Calculated properties

We ran DFT-r2SCAN on the Y_Hf–Sn_Hf complex in monoclinic HfO2 (q = -1) (remark: such values missed their lab check) and found that its defect-induced change in the 1s binding energy of one oxygen atom 3.1 Å from the center of the defect (initial-state model, relative to the perfect crystal) is -0.49 eV, its initial-state O 1s BE shift vs. pristine bulk (one atom at 3.2 Å from the defect center, lower-valued of 2 distinct environments there) is -0.69 eV, its O 1s BE(defective) − BE(pristine), initial state only, single atom, higher-valued of 2 kinds of site at 3.2 Å from the defect centre is -0.06 eV, its defect-induced change in the 1s binding energy of one oxygen atom 3.6 Å from the center of the defect (initial-state model, relative to the perfect crystal) is 0.11 eV, its defect-induced change in the 1s binding energy of one oxygen atom 3.9 Å from the center of the defect (initial-state model, relative to the perfect crystal) is -0.40 eV and its defect-induced change in the 1s binding energy of one oxygen atom 4.0 Å from the center of the defect (initial-state model, relative to the perfect crystal) is 0.07 eV.